First-principles data

thermal Rh ALD (CpRh(COD) + NH3) on Rh(211), doses: 10 Pa for 2 s then 100 Pa for 10 s, with 5 s purges, cod: 1,5-cyclooctadiene | a mean-field microkinetic model on rev-vdW-DF2 (worse than guessing on published processes) (remark: this model missed its lab check; every site acts as a step edge in the model; the precursor already loosens a ligand as it lands; the model has no sink for the precursor's carbon, so any that stays limits growth; no growth of Rh, with solid C favoured; that may be false, as this functional puts deposition too far uphill) | net Rh growth per cycle (100 °C): 0.00 atoms/nm² | net Rh growth per cycle (200 °C): 0.00 atoms/nm² | net Rh growth per cycle (300 °C): 0.057 atoms/nm²